GGA-PBEsol run on Ta3Mo2 (#123), neutral Mo vacancy defect (site 1 of 2), 40 atoms per supercell finished: near-Fermi-level density of states (DOS, window half-width ≈ 0.4 eV) = 0.905 states/eV per atom
GGA-PBEsol run on Ga3N2P (#156), (11-20) facet, film thickness 8.5 Å finished: surface energy per unit area = 0.74 J/m^2
SevenNet-0 (machine-learned potential) run on Rb4KF5 (#87) finished: K0 = 26 GPa
r²SCAN+rVV10 run on Sn2Ge3 (#8), Si-on-Sn substitution (next to 3 Ge and 1 Sn), 1/12 substitution finished: near-Fermi-level density of states (DOS, window half-width ≈ 0.4 eV) = 0.064 states/eV per atom
mBEEF run on In3As2Sb (P-3m1), neutral In-on-As antisite, 24-atom cell, from the pure elements (remark: doubtful: it includes the strain energy of another functional's geometry) finished: defect formation enthalpy ΔHf = 0.49 eV
GGA-PBEsol run on Mn4GeS8 (#216) (remark: without LO-TO splitting) finished: highest-frequency Γ mode without LO–TO splitting = 448 cm-1
vdW-DF-cx run on NbSi2C3 (Imm2), (100) surface, 9.4 Å film finished: near-Fermi-level density of states (DOS, window half-width ≈ 0.2 eV) = 0.326 states/eV per atom
DD-r²SCANH run on KNbO3 (#38), Se-on-Nb substitution, 1/6 substitution (remark: doubtful: a hybrid seldom loses a moment, so this one has probably kept a false state from its start) finished: computed widest DOS gap near the Fermi level EF = 2.878 eV, computed gap between the highest occupied and lowest unoccupied levels = 0.000 eV, total spin magnetic moment of the cell = 0.000 μB, maximum spin magnetic moment on a single atom = 0.000 μB
rVV10 run on InSbSe (#6), isolated sheet, number of layers: 2 finished: harmonic mean of the directional hole effective masses = 1.409 m0
r²SCAN run on Ba2La2ZnW2O12 (R-3), Ta substituting for W, 1 in 4 finished: total spin magnetic moment of the cell = 0.996 μB, maximum spin magnetic moment on a single atom = 0.143 μB
r²SCAN run on MgLaRu (#157), neutral La vacancy defect, 27 atoms per supercell finished: near-Fermi-level density of states (DOS, window half-width ≈ 0.4 eV) = 0.544 states/eV per atom
GW (G0W0@r²SCAN) run on SrAuO2 (C2/m), neutral O vacancy (4-fold site), 24-atom cell finished: computed widest DOS gap near the Fermi level EF = 2.446 eV, computed gap between the highest occupied and lowest unoccupied levels = 2.446 eV